r²SCAN run on Ba3Ca2Mg2Au4 [P-3m1] finished: Re(ε) at 633 nm = -13, ε″(633 nm) = 11
r²SCAN run on Zr3Cu2In3 [P-62m] finished: Re(ε) at 633 nm = 2.6, ε″(633 nm) = 21
r²SCAN run on ScZr3Zn4 [P4/mmm] finished: Re(ε) at 633 nm = 6.3, ε″(633 nm) = 24
r²SCAN run on Ti4Rh5Ga [P4/mmm] finished: Re(ε) at 633 nm = 7.4, ε″(633 nm) = 13
r2SCAN+rVV10 run on Ba5InBr5 [C2/m] finished: Re(ε) at 633 nm = 1.7, ε″(633 nm) = 4.2
r²SCAN run on AmPd2 [Fd-3m] finished: Re(ε) at 633 nm = 0.84, ε″(633 nm) = 24
r²SCAN run on ZrMnCo2Ir2Al2 [P-4m2] finished: Re(ε) at 633 nm = 16, ε″(633 nm) = 20
r²SCAN run on HfFeSb [F-43m] finished: Re(ε) at 633 nm = 17, ε″(633 nm) = 13
r²SCAN run on Hf3AuC [Pm-3m] finished: Re(ε) at 633 nm = 11, ε″(633 nm) = 13
r²SCAN run on Rh6CuZn [C2/m] finished: Re(ε) at 633 nm = -26, ε″(633 nm) = 43
r²SCAN run on LaAu6Zn6 [Immm] finished: Re(ε) at 633 nm = -14, ε″(633 nm) = 22
r²SCAN run on La4Co2Rh [I-42d] finished: Re(ε) at 633 nm = -6.4, ε″(633 nm) = 29
r2SCAN+U run on Ba4Bi3FeO12 [Im-3m] finished: Re(ε) at 633 nm = 4.8, ε″(633 nm) = 3.2
r²SCAN run on Nb3Rh4Zn [Pmma] finished: Re(ε) at 633 nm = -0.35, ε″(633 nm) = 32
r²SCAN run on MnRh4Al3 [Pmmm] finished: Re(ε) at 633 nm = 2.7, ε″(633 nm) = 19
r²SCAN run on Ba3Pd3Sn [Cmcm] finished: Re(ε) at 633 nm = 0.83, ε″(633 nm) = 11